When Li2Sr8B20O36(B2O5)(OH)2 (P-1) is calculated with r2SCAN, the average Bader volume of Li is 2.9 Å^3, the average Bader volume of Sr is 16.8 Å^3, the average Bader volume of H is 3.4 Å^3, the average Bader volume of B is 1.3 Å^3 and the average Bader volume of O is 14.4 Å^3. We ran r2SCAN on Cr₂CoNi intermetallic (Pmmm) and found that its average Bader volume of Cr is 10.4 Å^3, its average Bader volume of Co is 12.4 Å^3 and its average Bader volume of Ni is 12.6 Å^3. We ran r2SCAN+rVV10 on C₁₂H₁₂CuN₂O₆S (C2/c) and found that its average Bader volume of N is 13.2 Å^3, its average Bader volume of H is 4.6 Å^3, its average Bader volume of Cu is 9.9 Å^3, its average Bader volume of C is 10.1 Å^3, its average Bader volume of O is 16.5 Å^3 and its average Bader volume of S is 3.7 Å^3. When Ca4Bi2Te (I-42d) is calculated with r2SCAN+rVV10, the average Bader volume of Ca is 15.7 Å^3, the average Bader volume of Bi is 52.9 Å^3 and the average Bader volume of Te is 49.3 Å^3.